DFT results

- gaseous dmamp⁻, singlet, anion of: 1-dimethylamino-2-methyl-2-propoxyl radical: ωB97X-D3(BJ) vibrational zero-point energy 5.319 eV
- gaseous BCl(OH)⁻, singlet, in loosely held pieces, anion of: chloro(hydroxo)boron: ωB97X-D3(BJ) vibrational zero-point energy 0.338 eV
- gaseous HfCpMe3⁺, doublet, cation of: (cyclopentadienyl)trimethylhafnium: ωB97X-D3(BJ) vibrational zero-point energy 5.060 eV
- gaseous LiI⁺, doublet, cation of: lithium iodide: ωB97X-D3(BJ) vibrational zero-point energy 0.021 eV, ω_e 345 cm⁻¹
- gaseous PH2(SH)⁻, doublet, anion of: (sulfanyl)phosphine: ωB97X-D3(BJ) vibrational zero-point energy 0.638 eV, smallest harmonic wavenumber 114 cm⁻¹, highest harmonic vibrational frequency 2745 cm⁻¹
- gaseous SiH2(SMe), name: dihydrido(methanethiolato)silicon: ωB97X-D3(BJ) vibrational zero-point energy 1.500 eV, smallest harmonic wavenumber 105 cm⁻¹, highest harmonic vibrational frequency 3179 cm⁻¹
- gaseous SnCl(NH2)3⁻, doublet, anion of: triamidochlorotin: ωB97X-D3(BJ) vibrational zero-point energy 2.072 eV
- gaseous YH2⁺, singlet, cation of: yttrium dihydride: ωB97X-D3(BJ) vibrational zero-point energy 0.242 eV
- gaseous Rh(C5Me5)(CO)2⁻, doublet, anion of: dicarbonyl(pentamethylcyclopentadienyl)rhodium: ωB97X-D3(BJ) vibrational zero-point energy 6.408 eV
- gaseous SnCp⁻, triplet, rearranged, anion of: (cyclopentadienyl)tin: ωB97X-D3(BJ) vibrational zero-point energy 2.226 eV
- gaseous PdBr⁻, singlet, anion of: palladium monobromide: ωB97X-D3(BJ) vibrational zero-point energy 0.012 eV, ω_e 186 cm⁻¹
- gaseous ZrCl3(NEtMe)⁻, doublet, anion of: trichloro(ethylmethylamido)zirconium: ωB97X-D3(BJ) vibrational zero-point energy 3.069 eV